First-principles data

Crystal & Space group & Theory & Cell volume per atom [Å³/atom] \\
\hline
CaCd(CO3)2 & P-6 & HSE & 12 \\